{"formula": "cubic Sc2O3", "sg": "Ia-3", "case": "Sn migration by the interstitial mechanism, path: the lowest for long-range travel, charge +4", "xc": "PBEsol", "remark": "a rival form or path lies close; not checked against measurements", "migration volume (positive if pressure raises the barrier) [Å³]": 9.1, "slope of the migration barrier with tensile biaxial strain in the (001) plane (minimum over orientations) [meV/%]": -191, "slope of the migration barrier with tensile biaxial strain in the (001) plane (maximum over orientations) [meV/%]": -54, "slope of the migration barrier with tensile strain under uniaxial stress along [110] (minimum over orientations) [meV/%]": -104, "slope of the migration barrier with tensile strain under uniaxial stress along [110] (maximum over orientations) [meV/%]": 8}
{"formula": "AlAs", "case": "migration of the Zn interstitial, path: the lowest for long-range travel, charge 0", "xc": "r2SCAN", "remark": "a rival form or path lies close; not checked against measurements", "migration volume (positive if pressure raises the barrier) [Å³]": 3.1, "slope of the migration barrier with tensile biaxial strain in the (001) plane [meV/%]": -15, "slope of the migration barrier with tensile strain under uniaxial stress along [110] (minimum over orientations) [meV/%]": -48, "slope of the migration barrier with tensile strain under uniaxial stress along [110] (maximum over orientations) [meV/%]": 33}
{"formula": "AsGa", "case": "vacancy-assisted diffusion of substitutional Te on As sites, path: the lowest for long-range travel, charge -2", "xc": "r2SCAN", "remark": "a rival form or path lies close; this method missed its lab check", "migration volume (positive if pressure raises the barrier) [Å³]": -8.9, "slope of the migration barrier with tensile biaxial strain in the (001) plane (minimum over orientations) [meV/%]": -52, "slope of the migration barrier with tensile biaxial strain in the (001) plane (maximum over orientations) [meV/%]": 132, "slope of the migration barrier with tensile strain under uniaxial stress along [110] (minimum over orientations) [meV/%]": -107, "slope of the migration barrier with tensile strain under uniaxial stress along [110] (maximum over orientations) [meV/%]": 153}
{"formula": "MgO", "case": "migration of the Au interstitial, path: the lowest for long-range travel, charge -1", "xc": "r2SCAN", "remark": "a rival form or path lies close; not checked against measurements", "migration volume (positive if pressure raises the barrier) [Å³]": 1.3, "slope of the migration barrier with tensile biaxial strain in the (001) plane (minimum over orientations) [meV/%]": -308, "slope of the migration barrier with tensile biaxial strain in the (001) plane (maximum over orientations) [meV/%]": 156, "slope of the migration barrier with tensile strain under uniaxial stress along [110] (minimum over orientations) [meV/%]": -189, "slope of the migration barrier with tensile strain under uniaxial stress along [110] (maximum over orientations) [meV/%]": 79}